First-principles data

L10 CuNi, -2.4% biaxial strain in the (001) plane by PET-OMat-S (machine-learned potential) -> cell volume per atom 11 Å^3/atom
gamma-TiH (P42/mmc) by PBEsol -> cell volume per atom 10 Å^3/atom